ordered AlP0.5As0.5 in Pmn2_1, uniaxial strain ε = +2.4% along [010] | vdW-DF-cx | hole effective mass (harmonic mean over directions): 0.385 m_0
orthorhombic tridymite (SiO2) in C222_1, +2% [100] uniaxial strain, lateral dimensions fixed | WC (remark: doubtful) | hole effective mass (harmonic mean over directions): 2.442 m_0
sodium gold hafnium telluride (NaAu3HfTe4) in P-43m, (001)-plane biaxial strain: +3.6% | TPSS | hole effective mass (harmonic mean over directions): 0.363 m_0
Li3PO4 in I-42m | r²SCAN-L (remark: doubtful) | hole effective mass (harmonic mean over directions): 5.494 m_0
ordered Mg0.5Cd0.5S0.75Se0.25 in C2 | WC | hole effective mass (harmonic mean over directions): 0.482 m_0
monoclinic CBr4 in C2/c, at 2 GPa | r²SCAN+rVV10 | hole effective mass (harmonic mean over directions): 4.157 m_0
NaGaO2 in R-3m | GGA-PBEsol (remark: doubtful) | hole effective mass (harmonic mean over directions): 1.259 m_0
lead zinc telluride (PbZnTe2) in P3m1 | LDA | hole effective mass (harmonic mean over directions): 0.405 m_0
bismuth iridium fluoride (BiIrF6) in R-3 | MS-PBEl | hole effective mass (harmonic mean over directions): 2.643 m_0
tin arsenide (Sn3As4) in P-43m, external pressure of 1 GPa | r²SCAN | hole effective mass (harmonic mean over directions): 0.372 m_0
C38H22 in P21/c | r²SCAN+D3(BJ) (remark: doubtful: the cell isn't fully relaxed) | hole effective mass (harmonic mean over directions): 3.010 m_0
MgSe2 in Pa-3, on the lattice of MgTe2 | LDA (remark: doubtful) | hole effective mass (harmonic mean over directions): 0.774 m_0
Zn2HgS2Te in I-4m2, at 3 GPa | LMBJ | hole effective mass (harmonic mean over directions): 0.357 m_0
C2H10N2OTe3W in P2_1/c | rVV10 (remark: doubtful) | hole effective mass (harmonic mean over directions): 1.540 m_0
ordered Cd0.25Mg0.5Zn0.25Te in Pmm2 | LDA | hole effective mass (harmonic mean over directions): 0.276 m_0
C12H30I4N2 in C2/m, at 1.5 GPa | HLE17 (remark: doubtful) | hole effective mass (harmonic mean over directions): 5.237 m_0
CaMg5As4 in P-3m1 | GGA-PBEsol | hole effective mass (harmonic mean over directions): 0.200 m_0 | G_VRH: 30.88 GPa | VRH-averaged elastic modulus E: 78.06 GPa | elastic modulus C11: 102.5 GPa | elastic modulus C12: 44.13 GPa
ordered Mg0.5Zn0.25Cd0.25O in P-1 | r²SCAN (remark: doubtful) | hole effective mass (harmonic mean over directions): 1.050 m_0
ordered In0.25Al0.75As0.875P0.125 in P3m1 | r²SCAN | hole effective mass (harmonic mean over directions): 0.289 m_0
delafossite InAgO2 in R-3m, +3.6% shear, axes [11-20] and [0001] | BLYP+D3 (remark: doubtful) | hole effective mass (harmonic mean over directions): 1.293 m_0
layered NbLiO2, uniaxial strain ε = -2.4% along [11-20] | GGA-PBEsol | hole effective mass (harmonic mean over directions): 0.674 m_0 | strain energy per atom: 7.556 meV atom⁻¹ | uniaxial stress (tension positive): -10.52 GPa
HBr phase III | rev-vdW-DF2 | hole effective mass (harmonic mean over directions): 1.179 m_0
alpha-AgGaO2 in R-3m, +2.25% biaxial strain in the (0001) plane | GGA-PBEsol | hole effective mass (harmonic mean over directions): 0.880 m_0 | strain energy per atom: 10.14 meV atom⁻¹ | mean in-plane stress (negative in compression): 6.106 GPa
PbMgLa2O5 in Immm | rSCAN | hole effective mass (harmonic mean over directions): 0.924 m_0
lanthanum niobium oxide (LaNbO4) in I4_1/amd, fixed LuNbO4 cell | WC (remark: doubtful) | hole effective mass (harmonic mean over directions): 1.397 m_0
calcium titanium oxide (Ca2TiO4) in P4_122 | r²SCAN (remark: doubtful) | hole effective mass (harmonic mean over directions): 2.175 m_0
tin oxide (SnO2) in Ama2 | GGA-PBEsol (remark: doubtful) | hole effective mass (harmonic mean over directions): 7.119 m_0
C6H3I2NO3 in P-1 | LDA | hole effective mass (harmonic mean over directions): 1.404 m_0
α-UNa2O4, +1.5% shear, axes [010] and [100] | r²SCAN | hole effective mass (harmonic mean over directions): 3.319 m_0 | strain energy per atom: 0.290 meV atom⁻¹ | shear component of the stress tensor: 0.449 GPa
RbCaH3 in Pm-3m, +2.4% biaxial strain in the (001) plane | PBEsol+D3(BJ) (remark: doubtful) | hole effective mass (harmonic mean over directions): 1.238 m_0
Ga5P3Se3 in Pmm2 | GGA-PBEsol | hole effective mass (harmonic mean over directions): 0.455 m_0
SrCuSeF in P4/nmm | LDA (remark: doubtful) | hole effective mass (harmonic mean over directions): 0.580 m_0